Computed values

formula & symmetry & case & method & result \\
\hline
tetragonal Ca4Ag3AuPb8 & I-42m & - & r2SCAN & N(E) within ~0.4 eV of EF 0.444 states/eV per atom; excess enthalpy over a mechanical mixture of P4/nmm CaAgPb2 and P4/nmm CaAuPb2 -1.346 meV per atom \\
monoclinic Mg2AgInS4 & Cm & (010) facet, 6.1 Å film & HSEsol & IP 6.02 eV \\